SmCoSi2 (#63)
functional: r2SCAN
remark: 4f moments left out
net magnetization: 0.0 μB per atom

platinum digermanide (#58), (101)-oriented surface
functional: r2SCAN+rVV10
E_surf: 1.2 J/m^2